Simulation summary

crystal	space group	system	method	remark	ΔE_sub [eV]
ZrSiC2	P3m1	P incorporated on the C sublattice (P_C) (site 6 of 6), on 1 of 18 sublattice sites	PET-OMat-S (machine-learned potential)	-	-1.6
3R-copper indium oxide	-	Ge incorporated on the In sublattice (Ge_In), on 1 of 7 sublattice sites	MS2	doubtful: it includes the strain energy of another functional's geometry	0.9
Fe (iron)	Fm-3m	substitutional Cu (Cu_Fe), on 1 of 27 sublattice sites	DFT (LDA)	doubtful: it includes the strain energy of another functional's geometry	0.7
MgZn2O3	Cm	La substituting for Mg, 1 in 6	DFT (LDA)	-	0.1
Ga4N3P	P3m1	Zn substituting for Ga (site 2 of 4), 1 in 16	DFT-r2SCAN	-	0.0
intermetallic WCrAl10	P312	Zn incorporated on the Al sublattice (Zn_Al) (site 2 of 5), on 1 of 30 sublattice sites	PET-OMAD-S (machine-learned potential)	-	0.5
strontium gallium hydride (SrGa2H2)	P-3m1	Ta incorporated on the Sr sublattice (Ta_Sr), on 1 of 8 sublattice sites	rSCAN	doubtful: it includes the strain energy of another functional's geometry	5.3
ordered W0.5Mo0.5O3	P4mm	Cr incorporated on the Mo sublattice (Cr_Mo), on 1 of 4 sublattice sites	WC	-	2.1
GeSi2C2Sn	P3m1	P incorporated on the C sublattice (P_C) (next to 4 Si), on 1 of 8 sublattice sites	LAK	doubtful: it includes the strain energy of another functional's geometry	-1.2
NaCuAs	P63/mmc	Zr substituting for Na, 1 in 8	PET-MAD-S 1.6 (machine-learned potential)	-	-2.1
Pb3SnSeTe3	P4/mmm	In incorporated on the Pb sublattice (In_Pb) (next to 1 Se and 5 Te), on 1 of 12 sublattice sites	DFT-PBEsol	doubtful: it includes the strain energy of another functional's geometry	0.3
ScTaGe2Te2	P4mm	Bi incorporated on the Ge sublattice (Bi_Ge), on 1 of 8 sublattice sites	PET-OMat-S (machine-learned potential)	-	1.1
PtSeTe	P3m1	Al incorporated on the Pt sublattice (Al_Pt), on 1 of 9 sublattice sites	r2SCAN+D3(BJ)	-	-0.4
nickel platinum arsenide (NiPtAs4)	P21/c	P incorporated on the As sublattice (P_As) (next to 1 As, 2 Ni and 1 Pt), on 1 of 16 sublattice sites	PET-MAD-S 1.6 (machine-learned potential)	-	0.0
Mg2Cd2STe3	Pmm2	In incorporated on the Cd sublattice (In_Cd) (next to 4 Te), on 1 of 8 sublattice sites	r2SCAN+D3(BJ)	doubtful: it includes the strain energy of another functional's geometry	1.1
ordered Ta0.375Nb0.625N	Pm	Bi incorporated on the Nb sublattice (Bi_Nb) (site 1 of 5), on 1 of 10 sublattice sites	DFT-PBEsol	-	6.6
NiCu	P-6m2	Pt substituting for Ni, 1 in 18	PET-OMat-S (machine-learned potential)	-	-0.4
HfSnGe2O8	I-4	Sb substituting for Ge (site 1 of 2), 1 in 8	DFT-r2SCAN	doubtful: it includes the strain energy of another functional's geometry	2.0
α-Si3N4	P31c	S substituting for N (site 2 of 4), 1 in 16	SevenNet-l3i5 (machine-learned potential)	-	4.1
Si4GeC	Pm	Ga incorporated on the Si sublattice (Ga_Si) (site 7 of 8), on 1 of 24 sublattice sites	MACE-MPA-0 (machine-learned potential)	-	-0.5
copper tin phosphide (Cu4SnP10)	R3m	Ge incorporated on the P sublattice (Ge_P) (site 1 of 4), on 1 of 20 sublattice sites	DFT-r2SCAN	-	1.3
yttrium scandium nitride (YSc2N3)	C2/m	S incorporated on the N sublattice (S_N) (site 1 of 2), on 1 of 15 sublattice sites	MS2	doubtful: it includes the strain energy of another functional's geometry	0.5
CrB-type niobium monoboride	Cmcm	N incorporated on the B sublattice (N_B), on 1 of 14 sublattice sites	r2SCAN+SOC	doubtful: it includes the strain energy of another functional's geometry	1.8
ordered HgS0.5Se0.5	P3m1	Al incorporated on the Hg sublattice (Al_Hg) (site 3 of 6), on 1 of 18 sublattice sites	DFT-PBE	doubtful: it includes the strain energy of another functional's geometry	-1.8